V2TiS4Se2 (P3m1), on the lattice of V2CrS4Se2 by HSE06 -> theoretical band gap 0.00 eV
Au5Bi2CoIn2 (P3m1, No. 156) by BEEF-vdW (remark: doubtful) -> density of states within about 0.2 eV of the Fermi level 0.501 states/eV per atom
Mo3NbS2Se6 (P-6m2, No. 187) by rev-vdW-DF2 -> volume 20.2 Å³/atom
BiMg6NSb (F-43m, No. 216) by HSE06 -> density of states within about 0.2 eV of the Fermi level 0.364 states/eV per atom
Ga2ReTi2 (P4/mbm, No. 127) by vdW-DF3-opt1 -> volume 14.9 Å³/atom
ZnGaSnBi3 (Imm2) by HSEsol -> theoretical band gap 0.00 eV
AuCl4Na (P2_1/c, No. 14) by PET-OMAD-S+D3(BJ) (machine-learned potential) -> energy of formation -0.91 eV/atom
Hf5Co4Ge (P4/mmm) by HISS -> density of states within about 0.2 eV of the Fermi level 0.254 states/eV per atom, spin polarisation near the Fermi level 24.00 %, largest spin moment on one atom 1.749 μB
O4Rb3Re (Imm2, No. 44), ε_[001] = +2.4%, uniaxial by MACE-MPA-0+D3(BJ) (machine-learned potential) (remark: doubtful: it relaxed to a cell whose proportions differ from the given one's by over 8%) -> energy relative to the unstrained cell 1.202 meV/atom, uniaxial stress, positive in tension 0.704 GPa
U2W (I4/mmm, No. 139) by r2SCAN -> volume 18.9 Å³/atom
Rh3V2 (Immm, No. 71) by PBEsol -> volume 13.3 Å³/atom
Fe12Ga2GeSi (I4/mmm, No. 139), spin-unpolarized by PBEsol -> density 8.777 g/cm³, mean distance to the nearest neighbour 2.452 Å
molybdenum monophosphide (MoP) (P6_3/mmc, No. 194), (0001) plane strained biaxially by -1% by r2SCAN -> strain normal to the (0001) plane 0.695 %
Rb2PdNiH6 (P-3m1) by r2SCAN -> shear modulus (Hill average) 13.66 GPa, Young's modulus (Hill average) 35.30 GPa, elastic constant C11 38.67 GPa, elastic constant C12 14.61 GPa, elastic constant C13 6.89 GPa
C4H9PO4Se (Pc, No. 7), external pressure of 2 GPa by rVV10 -> volume 10.0 Å³/atom
Li5HF4 (R-3m), +1.5% biaxial strain in the (0001) plane by mBJ -> mean electron mass 0.93 m_e
BrCs2F3Pd (Amm2, No. 38), (001) plane strained biaxially by -1.5% by HSE06 -> lattice constant a 4.106 Å, lattice constant b 10.54 Å, lattice constant c 8.736 Å, density 4.470 g/cm³, mean distance to the nearest neighbour 2.345 Å, shortest distance from Pd to its first shell of neighbours 1.969 Å
As3N5 (C2/c, No. 15), external pressure of 5 GPa by r2SCAN -> mean electron mass 0.36 m_e
Al2Ga2N5Sc (C2, No. 5) by r2SCAN -> volume 11.6 Å³/atom
Co2Ni (Pnma, No. 62) by PBEsol -> density of states within about 0.4 eV of the Fermi level 1.103 states/eV per atom, spin polarisation near the Fermi level -61.65 %, largest spin moment on one atom 1.629 μB
Ni2SiO4 (Fd-3m), +3% biaxial strain in the (001) plane by PBEsol+SOC -> net moment 0.57 μB/atom
Pb4SSeTe2 (Pmm2, No. 25) by TPSS -> theoretical band gap 0.45 eV
GeN4SiSn2 (I-42m, No. 121) by PBEsol -> density of states within about 0.2 eV of the Fermi level 0.352 states/eV per atom
Ti4O5 (I4/m), +1% uniaxial strain along [001] by PET-OMAD-S (machine-learned potential) -> energy relative to the unstrained cell 1.335 meV/atom, uniaxial stress, positive in tension 4.308 GPa